rev-vdW-DF2 predicts that CH$_{3}$CH$_{2}$O on the (0001) surface of ruthenium precovered with 2.0 CH$_{2}$CHCHCH$_{2}$ species per nm² (slab area 1.02 × 10⁻¹⁴ cm² per cell) has a shortest bond from adsorbate O to surface Ru of 2.18 Å, a longest C-H bond length within the adsorbate of 1.11 Å, a C-C bond length within the adsorbate of 1.52 Å and a C-O bond length within the adsorbate of 1.43 Å.